First-principles data

Au1 La1, (001)-oriented film, about 9 Å thick, with copper in place of the outermost gold by HSE06 => computed Eg 0.00 eV
orthorhombic Au1 Fr1 Se1 (100) in Cmcm, No. 63, 3.6 Å thick film by sX-LDA => computed Eg 1.76 eV
triclinic Re1 S1 Te1 in P1̄, No. 2, 2D form, layer count 2 by HSEsol => computed Eg 1.55 eV
rhombohedral Cu1 Ni1 Sr2 (112̄0) in R3m, No. 160, 4.2 Å thick film by HISS => computed Eg 0.00 eV
cubic Ca1 Co1 H6 Na1 (110) in F4̄3m, No. 216, 9.8 Å thick film by r2SCAN => computed Eg 2.29 eV
monoclinic Fe1 Ni2 Pd3 in P2/m, No. 10 by HSE06 (remark: doubtful: it relaxed to a cell whose proportions differ from the given one's by over 8%) => computed Eg 0.00 eV
Hf4ZrS5Se5 in Cm by vdW-DF-C09 => computed Eg 0.65 eV
RbCaCl3 in I4/mcm, (100) surface, 3.7 Å film by PBEsol => computed Eg 4.55 eV
tetragonal Mn1 Ta2 (001) in I4/mmm, No. 139, 14.5 Å thick film by HSE03 => computed Eg 0.00 eV
tetragonal Al1 In1 Mg1 in P4/nmm, No. 129 by r2SCAN+rVV10 => computed Eg 0.00 eV
rhombohedral LaOF in R3̄m, No. 166 by CAM-B3LYP => computed Eg 9.10 eV
RhCo3Pt, (11-20) film, about 8 Å thick, with Ni for the outermost Rh by HSE06 => computed Eg 0.00 eV
tetragonal Al1 Co8 (110) in I4/mmm, No. 139, 10.5 Å thick film by HSE06 => computed Eg 0.00 eV
tetragonal In2 Ta1 Ti3 (110) in P4/mmm, No. 123, 7.0 Å thick film by HSE06 => computed Eg 0.00 eV
monoclinic Ru1 Se2 in C2/m, No. 12, 2D form, number of layers: 1 by rMS-RPBEl => computed Eg 0.96 eV; vs expt.: bulk Ru1 Se2 (pyrite, Pa-3): optical gap = 1.0 eV (polycrystal)
tetragonal ordered Ti₂Ge₀.₅Si₀.₅ (101) in P4/mcc, No. 124, 7.7 Å thick film by PBEsol => computed Eg 0.00 eV
orthorhombic Rh3 Ta2 in Fdd2, No. 43 by HSE06 => computed Eg 0.00 eV
trigonal As2 Ba3 S8 in P3̄m1, No. 164 by HSE06 => computed Eg 2.31 eV
K2PbSnAs2 in P3m1, (11-20) surface, 6.3 Å film by HISS+SOC => computed Eg 0.93 eV
Ag4Cl2IBr in I-4 by PBEsol+D3(BJ) (remark: doubtful: it relaxed to a cell whose proportions differ from the given one's by over 8%) => computed Eg 1.26 eV
monoclinic O4 Sc4 Se4 Ti1 (100) in C2/m, No. 12, 19.7 Å thick film by HSE06 (remark: doubtful) => computed Eg 0.26 eV
Hf3TiS5Se3 in Cm, sheet, 2 layers by LDA => computed Eg 0.34 eV
rhombohedral Au1 Mg4 Pt1 Rh2 (101̄0) in R3̄m, No. 166, 6.4 Å thick film by r2SCAN => computed Eg 0.00 eV
orthorhombic Ag1 Cu9 (110) in Pmmm, No. 47, 8.3 Å thick film by HSE06 => computed Eg 0.00 eV
tetragonal Ir2 Ni1 O6 (001) in P4₂/mnm, No. 136, 9.2 Å thick film by PBEsol+DMFT => computed Eg 0.00 eV
trigonal Mg2 O8 P2 Sr1 (101̄1) in P3̄, No. 147, 3.9 Å thick film by HSE06 => computed Eg 5.63 eV
tetragonal Co1 Fe3 Mn1 Ni1 (110) in P4mm, No. 99, 5.2 Å thick film by HSE06 => computed Eg 0.00 eV
tetragonal Ni1 Pt8 (100) in I4/mmm, No. 139, 4.1 Å thick film by PBEsol+SOC (remark: doubtful) => computed Eg 0.00 eV
orthorhombic Pd3 Se2 in Cmcm, No. 63 by LDA => computed Eg 0.00 eV
tetragonal Al2 Co1 Ta1 (110) in P4/mmm, No. 123, 12.0 Å thick film by v2-sregTM => computed Eg 0.00 eV
Pd1 Sc1, (110)-oriented film, about 9 Å thick, with yttrium in place of the outermost scandium by mBEEF => computed Eg 0.00 eV
monoclinic Au2 Ge4 Y3 in C2/m, No. 12 by TM => computed Eg 0.00 eV